DFT results

TaNb6Co6 [#166]
functional: r2SCAN
magnetic moment: 0.00 μB/atom

CoNb2Se4S2 [C2/m]
functional: r²SCAN+rVV10
magnetic moment: 0.00 μB/atom

V7Te12 [#12]
functional: r²SCAN+rVV10
magnetic moment: 0.00 μB/atom

Th2Cr2C3 [#12]
functional: r2SCAN
magnetic moment: 0.00 μB/atom

Cs2PuO2Br4 [#14]
functional: r²SCAN+U
magnetic moment: 0.22 μB/atom

SrCaCuO2Cl2 [#107]
functional: r²SCAN+U
magnetic moment: 0.00 μB/atom

Cs2HgNbBr6 [#166]
functional: r²SCAN+rVV10
magnetic moment: 0.10 μB/atom

Rb4V3F10 [#139]
functional: r²SCAN+U
magnetic moment: 0.00 μB/atom

CuCrZrS4 [Cm]
functional: r2SCAN
magnetic moment: 0.00 μB/atom

Cu2Fe5(PO4)6 [#2]
functional: r²SCAN+U
magnetic moment: 0.00 μB/atom

GdNi7O12 [#204]
functional: r²SCAN+U
magnetic moment: 0.70 μB/atom

Mg14MnCrO16 [Pmmm]
functional: r²SCAN+U
magnetic moment: 0.00 μB/atom

Sr2YMoO6 [#14]
functional: r²SCAN+U
magnetic moment: 0.10 μB/atom

La2CoPtO6 [#148]
functional: r²SCAN+U
magnetic moment: 0.00 μB/atom

FeNpBr6 [P-31m]
functional: r²SCAN+U+rVV10
magnetic moment: 0.00 μB/atom

Y2GaGe [Amm2]
functional: r2SCAN
magnetic moment: 0.00 μB/atom

UFe4Al8 [#139]
functional: r2SCAN
magnetic moment: 0.16 μB/atom

LaYbSe3 [#63]
functional: r²SCAN+rVV10
magnetic moment: 0.00 μB/atom

Rb2AuF6 [#12]
functional: r2SCAN
magnetic moment: 0.00 μB/atom

piemontite (Ca2MnAl2Si3O12(OH))
functional: r²SCAN+U
magnetic moment: 0.00 μB/atom

TiPtIn [#189]
functional: r2SCAN
magnetic moment: 0.00 μB/atom

RbMnCl2F [#123]
functional: r²SCAN+U
magnetic moment: 0.00 μB/atom

Ag5OF4 [#87]
functional: r2SCAN
magnetic moment: 0.10 μB/atom

Ti5Mn4Rh [P4/mmm]
functional: r2SCAN
magnetic moment: 0.00 μB/atom